Compound	Space group	Functional	Cell volume per atom [Å^3/atom]
InAuO2F2	P2/m, No. 10	optB86b-vdW	14.8
Pd2Pt2Cu intermetallic	P-3m1, No. 164	r2SCAN meta-GGA	14.5